Calculated properties

diamond cubic Si (Fd-3m), Pd on Si's site next to interstitial H, charge -1, C1 but nearly Cs symmetry, local vibrational mode: the only one, mainly a stretch of Pd-H by r²SCAN (remark: the structure may be metastable in r2SCAN; the ground state's spin is unsure) → ν_anh(0→1) of the uncoupled mode 1766 cm-1, anharmonic wavenumber of the first overtone 3450 cm-1, anharmonic fundamental frequency with H replaced by D 1270 cm-1, hydrogen-to-deuterium ratio of anharmonic vibrational wavenumbers 1.390, anharmonic frequency shift relative to the harmonic value -4.2 %
CHCHCH on Si-terminated tetragonal WSi2(112) by rev-vdW-DF2 → nearest surface Si distance from adsorbate C 1.86 Å, nearest surface W distance from adsorbate C 2.31 Å, length of the longest C-H bond within the adsorbed species 1.11 Å, maximum C-C bond length within the adsorbate 1.48 Å